At the HSE06 ΔSCF on r2SCAN+rVV10 geometries level, a surface O atom (bonded to H and 2 Hf; 0.2 Å below the adsorbate-free surface's top heavy atom) beside reacted NF3 (split into NO (with O from the slab, on O) and 3 × F (on Hf)) on hydroxylated monoclinic HfO2(001), with 7.6 bridging OH per nm² (coverage 0.95 per nm²) (remark: its lab check passed, but had no case like this; other products may be lower) shows an O 1s binding energy (referenced to the vacuum level of the adsorbate-free surface, calibrated to one measured line) of 537.53 eV and a binding energy offset of the oxygen 1s photoemission peak from the substrate's own peak of 2.22 eV.
According to PBEsol ΔSCF on r2SCAN+rVV10 geometries, an O atom (in C2H7O2Si; bonded to H and Si; donating an H bond to O) of the adsorbed product of the step O-SiMe(OMe)2* + H2O → O-SiMe(OH)(OMe)* + MeOH (earlier: SiMe(OMe)3 binds at O-H and loses OMe as MeOH) on amorphous SiO2 with 4.1 OH per nm² (coverage 0.69 per nm²) (remark: its lab check passed, but had no case like this; one small patch, and a learned potential made the glass; the surface is metastable, as it has a lower form; the product may have lower forms) has an O 1s binding energy (referenced to the vacuum level of the adsorbate-free surface, calibrated to one measured line) of 537.89 eV and a binding energy offset of the oxygen 1s photoemission peak from the substrate's own peak of -0.27 eV.
According to HSE06 ΔSCF on r2SCAN+rVV10 geometries, a surface O atom (bonded to 2 Ga, and to Al of the adsorbate; level with the adsorbate-free surface's top heavy atom) beside reacted AlMe3 (split into C2H6Al (on Ga and O) and CH3 (on Ga)) on bare β-Ga2O3(010) (coverage 0.73 per nm²) (remark: its lab check passed, but had no case like this; the surface is metastable, as it has a lower form; other products may be lower) has an O 1s binding energy (referenced to the vacuum level of the adsorbate-free surface, calibrated to one measured line) of 536.79 eV and a binding energy offset of the oxygen 1s photoemission peak from the substrate's own peak of 0.49 eV.
At the HSE06 ΔSCF on r2SCAN+rVV10 geometries level, a surface O atom (bonded to 2 Zr, and to Hf of the adsorbate; 0.1 Å above the adsorbate-free surface's top heavy atom) beside intact adsorbed HfI4 on bare monoclinic-phase ZrO2 (-111) substrate (at a coverage of 0.75/nm²) (remark: its lab check passed, but had no case like this) shows an O 1s binding energy (referenced to the vacuum level of the adsorbate-free surface, calibrated to one measured line) of 535.29 eV and a binding energy offset of the oxygen 1s photoemission peak from the substrate's own peak of 0.11 eV.